compound, symmetry, case, method, calculated band gap [eV]
RuCo2Ga, #225, -, HISS, 0.0
ordered InSb0.75P0.25, #8, +1% axial strain in the [001] direction, HISS, 0.3